## hydroxylated m-HfO2(001) (7.6 μ-OH per nm²), band of the antisymmetric Hf-O stretch of O bonded to two Hf and Mo (mixed with the antisymmetric Mo-O stretch of O bonded to two Hf and Mo; the higher in wavenumber of 2 such; one mode per cell) at the reacting site after the step O-H* + O-MoO2Cl* → (O)2MoO2* + HCl (earlier: MoO2Cl2 binds at O-H and loses Cl as HCl), 1.1 nm² surface cell
rev-vdW-DF2 results
remark: the product may have lower forms
average length of the bonds undergoing the stretching vibration: 2.112 angstrom

## zinc-blende ZnSe [F-43m], interstitial Pt
DFT-r2SCAN results
remark: the spin is unsure; a lower state may be missing
number of unpaired electrons (q = +2): 0.0
number of unpaired electrons (q = +1): 1
number of unpaired electrons (q = 0): 0.0
local magnetic moment on the Pt atom in charge state +1, within its PAW sphere: 0.35 μ_B

## cubic diamond (carbon), substitutional silver, charge -2, spin 1/2, about Cs symmetry, nucleus: Ag with 12 C at 1.90 to 2.59 Å, part of the defect, 1.91 Å from the atom with the most spin
r²SCAN on HSE06 geometries results
remark: transition-metal guests' couplings missed their lab check; the orbital term is left out, and may be large
¹⁰⁷Ag dipolar hyperfine coupling T (A∥ = a_iso + 2T): -36.0 MHz

## amorphous 3:1:1 indium-gallium-zinc oxide, O atom (of a hydroxyl; neighbours In at 2.20 Å (which has 5 O), In at 2.22 Å (5 O), In at 2.40 Å (6 O); H at 1.003 Å; 1.0 Å from the defect) at interstitial H (charge +1; as a hydroxyl; nearest metals In at 2.6 Å, Ga at 2.7 Å, In at 2.7 Å, In at 2.8 Å and In at 2.8 Å)
HSE06 on r²SCAN geometries results
remark: such values missed their lab check; a learned potential made the glass; the sign means little, as η is near 1
nuclear quadrupole coupling constant C_Q of ¹⁷O: 3.28 MHz
EFG asymmetry parameter η: 0.99

## anatase TiO2 [I41/amd], Co on Ti's site, charge -2, spin 3/2, about C2 symmetry, nucleus: O with 2 Ti at 1.83 to 1.92 Å and 1 Co at 2.02 Å, 2.02 Å from the atom with the most spin, mean of 2 alike
DFT-HSE06 results
¹⁷O A_iso: -14.2 MHz
A_dip(¹⁷O) (A∥ = A_iso + 2A_dip): -1.61 MHz
¹⁷O quadrupolar coupling constant CQ: -0.94 MHz
EFG asymmetry parameter η: 0.31
spin density integrated over the atom's Voronoi cell: 0.031 electrons
l = 0 projected spin population in the atom's PAW sphere: 0.005 electrons

## hydroxylated (111) facet of bixbyite-structured In2O3 with 3.4 bridged OH groups/nm², band of the Hf-O stretch of O bonded to Hf and three In (mixed with the symmetric In-O stretch of O bonded to Hf and three In; one mode per cell) at the reacting site after the step O-H* + HfCl4 → O-HfCl3* + HCl, 1.8 nm² surface cell
r²SCAN+rVV10 results
remark: not checked against measurements; the product may have lower forms
absolute IR intensity A per cell (E-field perpendicular to the surface): 110 km/mol

## Pd/o-Hf0.5Zr0.5O2/Pd stack in short circuit ((001)-oriented Pca2_1 film, (110)-oriented metal), 8 cation planes thick, ordered alloy, fcc Pd strained to fit the film, abrupt single-domain model, polarization counted from cubic fluorite, polarized from bottom to top, with one O moved from the film's outermost layer into the electrode at the bottom interface, one per 79 Å², neutral cell, planes counted from the interface that the polarization points away from
r²SCAN+rVV10 results
remark: not checked against measurements; an electrode reconstructed; the defect may be spread over several sites
out-of-plane polar cation–anion displacement in cation layer 2: 0.37 angstrom
out-of-plane polar cation–anion displacement in cation layer 3: 0.34 angstrom
out-of-plane polar cation–anion displacement in cation layer 4: 0.34 angstrom
out-of-plane polar cation–anion displacement in cation layer 5: 0.35 angstrom
out-of-plane polar cation–anion displacement in cation layer 6: 0.35 angstrom
out-of-plane polar cation–anion displacement in cation layer 7: 0.38 angstrom

## In dangling bond (backed by two As and two O) with Si in place of the In near the interface of Al2O3 on In-terminated InAs(001), InAs side, 1.0 Å from interface 1, i.e. the upper (001) face of InAs with cation termination meeting Al2O3
TASK results
remark: one site in one model; shallow levels aren't counted
charge state stable throughout the band gap of InAs: 2 e

## amorphous indium-gallium oxide (1:2 In:Ga), Ga atom (neighbours O at 1.83, 1.89, 1.94 and 1.99 Å; nearest metal Ga at 2.91 Å; 1.65 Å from the defect) at an O vacancy (charge +1; the missing O was bonded to 3 Ga; nearest metals Ga at 1.6 Å, Ga at 1.8 Å, Ga at 2.1 Å, In at 3.1 Å and Ga at 3.6 Å)
LAK on r²SCAN geometries results
remark: a learned potential made the glass; it may ionize in a larger cell; this form is never the stable one in HSE06
site-projected s spin magnetisation (PAW sphere): 0.040 electrons
spin-up minus spin-down p occupancy of the atom's PAW sphere: 0.046 electrons
d-projected spin population within the atomic PAW sphere: 0.016 electrons

## gallium(III) nitride (GaN), ruthenium atom occupying a gallium lattice site, charge +2, spin 1/2, about Cs symmetry, nucleus: Ga with 4 N at 1.93 to 2.03 Å, 3.26 Å from the atom with the most spin
DD-PBE0 on HSE06 geometries results
remark: the isotropic part lacks core polarization
isotropic hf interaction constant a of ⁶⁹Ga: 11.0 MHz
anisotropic part (A∥ − a_iso)/2 of the ⁶⁹Ga hyperfine interaction: 6.51 MHz

## α-quartz SiO2(0001) surface bearing 9.7 F/nm², after uptake of 0.7 HF/nm², 1.44 nm² supercell
r²SCAN+rVV10 results
remark: a rebuilt layer, which a real surface needn't reach
mean atoms-in-molecules (AIM) charge by Bader partitioning for added H with O coordination number 1: 0.64 e
average H–O bond length of added H bonded to 1 O: 0.961 angstrom

## RuTi [Pm-3m, no. 221], calcium diffusion by exchange with a vacancy, Ca_Ru + V_Ru start, lowest-energy pair with Ca on the Ti site, rich limits from the elemental phases or spontaneous vacancy formation, competing phases ignored
optB86b-vdW on r²SCAN geometries results
remark: the same calculation in r2SCAN missed its lab check; a structure wasn't relaxed in its final electronic state; may not be converged with the cell's size; an upper bound; diffusion in real samples may be far faster
Q with thermal equilibrium vacancies (Ru-rich limit): 6.40 eV
Q with thermal equilibrium vacancies (Ti-rich limit): 4.87 eV

## reaction CN* → C* + N* on Al/Co-terminated CoAl(110) precovered with 4.4 N per nm², supercell area of 0.91 nm²
RPBE//rev-vdW-DF2 results
remark: the program warned about an electronic state; the layer rearranges into a higher form than its reference, and a lower one may exist; the surface itself rearranges
reverse barrier height, Eb,rev, from products at infinite separation on the surface: 0.95 eV

## VOCl3 + SiHCl3 → VO(SiCl3)Cl2 + HCl (silylation, gas phase)
ωB97M-V//ωB97X-D3(BJ) results
ratio of the Eckart tunneling-corrected to the uncorrected rate constant for the highest TS at 100 °C: 1.1
ratio of the Eckart tunneling-corrected to the uncorrected rate constant for the highest TS at 200 °C: 1.1
ratio of the Eckart tunneling-corrected to the uncorrected rate constant for the highest TS at 300 °C: 1.1
ratio of the Eckart tunneling-corrected to the uncorrected rate constant for the highest TS at 400 °C: 1

## aluminium arsenide (AlAs) [F-43m, no. 216], As_Al at the Al core of the perfect 60° dislocation, Burgers vector 1/2⟨110⟩, line along ⟨110⟩, glide plane (111), core structure: glide set, with a 5/7 ring and a single period, one defect per 16.1 Å of line
DFT-r2SCAN results
As nearest-neighbour distance at the dislocation core (q = 0): 2.42 angstrom
Löwdin atomic charge of As at the dislocation core (defect charge state 0): 0.00 e
distance from the dislocation core center to the most stable site, q = 0: 1.0 angstrom
excess Voronoi volume, in the undecorated dislocation core, of the lowest-energy site for defect charge 0: 18.6 %

## tantalum-doped Ga2O3 in the α (R-3c) phase (Ta on 3.12% of Ga sites, 1.3×10²¹ Ta atoms per cm³), periodic array of neutral dopants, at the undoped r2SCAN lattice, site symmetry 1
DFT-r2SCAN results
remark: the same calculation in HSE06 missed its lab check; another form is close in energy, and other methods may prefer it
spin–orbit coupling (SOC) correction to the optical mass for rigid-band filling of the pure host to the same electron density: 0.0 %